Ir3Fe in P4/mmm, tetragonal, biaxially strained by +3.6% in the (110) plane, cell otherwise fixed
functional: TM
N(E) within ~0.4 eV of E_F: 1.094 states/eV per atom
largest local spin magnetic moment μ_spin: 2.927 μ_B
E_strained − E_unstrained: 76.04 meV/atom
mean in-plane stress σ_∥ (positive = tensile): 22.81 GPa

Ni4BiP3Te4 in P3m1
functional: optB88-vdW
N(E) within ~0.4 eV of E_F: 0.495 states/eV per atom

PtSnHf2Se8 in P2/m, monoclinic, uniaxial [100] strain of -1.2%
functional: r2SCAN+rVV10
N(E) within ~0.4 eV of E_F: 0.221 states/eV per atom
E_strained − E_unstrained: 0.813 meV/atom
applied uniaxial stress (σ > 0 for tension): -0.904 GPa

AgPdZr4 in P4/mmm, tetragonal
functional: SCAN
N(E) within ~0.4 eV of E_F: 0.591 states/eV per atom

MnLa3N in P4/mmm, tetragonal
functional: PBEsol+SOC
N(E) within ~0.4 eV of E_F: 1.067 states/eV per atom
largest local spin magnetic moment μ_spin: 3.222 μ_B
maximum absolute m_orb over all atomic sites: 0.008 μ_B

SnHgPb2S4 in Pmm2, orthorhombic
functional: HSE06
N(E) within ~0.4 eV of E_F: 0.066 states/eV per atom

ordered V4Mo0.5W0.5Al in I4/mmm, tetragonal
functional: optB86b-vdW
N(E) within ~0.4 eV of E_F: 0.990 states/eV per atom

Fe5Mn in P2/m, monoclinic
functional: PBEsol
N(E) within ~0.4 eV of E_F: 1.122 states/eV per atom
near-E_F spin polarization: 45.20 %
largest local spin magnetic moment μ_spin: 2.153 μ_B